Computed values

We ran r2SCAN meta-GGA on ZrPd₃Zn₂ in P4/mmm and found that its average volume per atom is 15 A^3/atom.

When Na₃MnIn₃Br₈ in R-3m is calculated with HSE06 hybrid DFT, the calculated energy band gap is 2.9 eV.

When Ag₅ZnAl₆ in C2/m is calculated with r2SCAN meta-GGA, the bulk elastic modulus is 99 GPa.

When TmZn5 in P63/mmc is calculated with r2SCAN meta-GGA, the G is 51.7 GPa, the Young modulus is 131 GPa, the transverse contraction ratio is 0.26, the ρ_calc is 8.43 g/cm3, the bulk modulus −V(∂P/∂V) is 91.7 GPa and the universal anisotropic index is 0.08.

When MnIn₂SeS₃ in P1 is calculated with r2SCAN+rVV10, the average partial charge on manganese by Bader partitioning is 1.19 e, the average partial charge on indium by Bader partitioning is 1.28 e, the average partial charge on selenium by Bader partitioning is -0.82 e and the average partial charge on sulfur by Bader partitioning is -0.97 e.

When La₃Pd₇Si₄ in C2/m is calculated with r2SCAN meta-GGA, the density of states at the Fermi energy is 0.44 per eV per atom.

We ran r2SCAN+rVV10 on Rb₂Np₂TiS₆ in C2/m and found that its Np spin moment magnitude (with SOC) is 3.22 Bohr magnetons, its Ti spin moment magnitude (with SOC) is 0.66 Bohr magnetons and its total spin magnetic moment with spin-orbit coupling is 7.73 μB per formula unit.

When C₂H₈N₈O₆Sr in C2/c is calculated with r2SCAN+rVV10, the number of electrons in occupied 1s states per H atom is 0.4 and the VBM-referenced center of mass of the occupied H 1s partial DOS is -7.00 eV.

When Ta(PO4)2 in Pnma is calculated with r2SCAN meta-GGA, the effective density of states at the valence band edge at 300 K is 3.2e+20 per cm³, the splitting between the top valence band and the next same-spin band is 0.00 eV and the depth of the opposite-spin valence-band top below the VBM is 0.35 eV.

We ran r2SCAN+rVV10 on MnCl₃F₄ in P-1 and found that its NN Mn–F separation is 1.73 angstrom and its first-neighbor distance r(Cl–Cl) is 1.98 angstrom.

We ran r2SCAN+rVV10 on KTl₂ScCl₆ in R-3 and found that its in-plane (ab) electron effective mass is 4.8 mₑ and its electron m* (∥ c) is 3.5 mₑ.

When ScTiMo₂C₃ in Cm is calculated with r2SCAN meta-GGA, the Vzz(Sc) is -2.74 ×10²¹ V/m², the asymmetry parameter of the electric field gradient at Sc is 0.55, the Sc quadrupolar coupling magnitude is 14.6 MHz, the highest nuclear quadrupole resonance frequency of scandium is 3.02 MHz, the Vzz(Ti) is -4.32 ×10²¹ V/m² and the asymmetry parameter of the electric field gradient at Ti is 0.88.

We ran r2SCAN with spin–orbit coupling on ThTa₂O₇ in C2/m and found that its SOC-induced valence-band spin splitting is 0.00 meV, its valence-band spin-splitting coefficient α is 0.00 eV Å, its conduction band spin-splitting energy is 0.00 meV and its linear spin-splitting coefficient of the conduction band is 0.00 eV Å.

We ran r2SCAN shifted to the HSE06 gap on ordered Sr₀.₇₅Ca₀.₂₅F₂ in I4/mmm and found that its direct optical absorption onset E_onset at 1 μm⁻¹ is 9.20 eV, its calculated onset–gap separation (E_onset − E_gap) is 0.15 eV, its direct optical absorption onset E_onset at 10 μm⁻¹ is 9.75 eV, its direct contribution to the absorption coefficient at 589 nm is 0.00 per μm and its photovoltaic efficiency limit of a 0.5 μm film from direct optical transitions is 0.0 %.

We ran r2SCAN+rVV10 on C₁₆H₁₈ in P2₁/c and found that its energy separation between the two highest valence bands is 0.00 eV.

We ran r2SCAN+U on TiV₃O₉ in Cc and found that its pressure derivative of the band gap is 22.9 meV/GPa, its calculated dE_g/d ln V is -0.91 eV, its calculated dE_g^dir/d ln V is -0.67 eV, its d ln M/d ln V is 0.14 and its bulk modulus −V(∂P/∂V) is 39.6 GPa.

We ran r2SCAN meta-GGA on UNF in P4/nmm and found that its in-plane (ab) electron effective mass is 4.8 mₑ.

When KPN2 in I-42d is calculated with r2SCAN meta-GGA, the heat of formation is -0.7 eV atom⁻¹.

We ran r2SCAN meta-GGA on La₂NiCu₃As₄ in P-4m2 and found that its real permittivity ε′ at 633 nm is 2.5 and its imaginary part of the relative permittivity at 633 nm is 21.

We ran r2SCAN meta-GGA on IrZnIn in Pmmm and found that its heat of formation is -0.3 eV atom⁻¹.

We ran r2SCAN+rVV10 on TlSrCdBr₅ in C2/c and found that its number of electrons in occupied 6s states per Tl atom is 2.0, its VBM-referenced center of mass of the occupied Tl 6s partial DOS is -3.06 eV, its number of electrons in occupied 6p states per Tl atom is 0.8, its number of electrons in occupied 4d states per Cd atom is 10, its VBM-referenced center of mass of the occupied Cd 4d partial DOS is -7.09 eV and its number of electrons in occupied 4p states per Br atom is 5.6.

We ran r2SCAN shifted to the HSE06 gap on Ca₂Ga₂SiO₆(OH)₂ in I-42m and found that its n∞ is 1.66, its optical permittivity ε_opt is 2.75, its 589 nm refractive index is 1.67, its long-wavelength birefringence is 0.001, its optical birefringence at 589 nm is 0.001 and its Abbe's number is 57.

We ran r2SCAN+U on CaLaMnTiO₆ in Pc and found that its Vzz(Ti) is 3.05 ×10²¹ V/m², its asymmetry parameter of the electric field gradient at Ti is 0.75, its Ti quadrupolar coupling magnitude is 18.2 MHz and its highest nuclear quadrupole resonance frequency of titanium is 3.67 MHz.

We ran r2SCAN+rVV10 on C₄H₁₀CaN₂O₁₀ in C2/c and found that its elastic constant C46 is -4.2 GPa.

When CsO₂ in C2/m is calculated with r2SCAN shifted to the HSE06 gap, the refractive index nb at 589 nm is 1.71, the index of refraction at 589 nm for light polarized 4° from the c-axis is 1.89 and the refractive index at 589 nm nearly normal to the bc plane is 2.32.

We ran r2SCAN meta-GGA on PdAuZn in Cm and found that its 400–700 nm absorption cross section per volume of a sphere in water in the small-particle limit is 21 μm²/μm³ and its 700–1350 nm absorption cross section per volume of a sphere in water in the small-particle limit is 4.6 μm²/μm³.

When SbS6IF6 in P2/c is calculated with r2SCAN+rVV10, the heat of formation is -1.2 eV atom⁻¹.

When BaIn₃Ga in Cmcm is calculated with r2SCAN meta-GGA, the average partial charge on barium by Bader partitioning is 1.25 e, the average partial charge on indium by Bader partitioning is -0.26 e and the average partial charge on gallium by Bader partitioning is -0.48 e.

When PbIn₂NpCl₈ in P2/m is calculated with r2SCAN+rVV10, the magnetization is 0.093 T.

We ran r2SCAN+rVV10 shifted to the HSE06 gap on K7Fe5S10 in C2/c and found that its n∞ is 2.12, its optical permittivity ε_opt is 4.50, its 589 nm refractive index is 2.30, its long-wavelength birefringence is 0.341, its optical birefringence at 589 nm is 0.522 and its direct optical absorption onset E_onset at 1 μm⁻¹ is 2.35 eV.

We ran r2SCAN meta-GGA on LiLa₂Rh₄P₃ in P-4m2 and found that its CIE L* is 72, its a* coordinate in CIELAB color space is 1, its b* (CIELAB color) is -1 and its CIELAB chroma C* is 1.

When Ca₈Mg₂Ir in C2/m is calculated with r2SCAN meta-GGA, the PDOS(EF) of calcium 3d orbitals per eV per atom of Ca is 0.75 and the PDOS(EF) of iridium 5d orbitals per eV per atom of Ir is 0.17.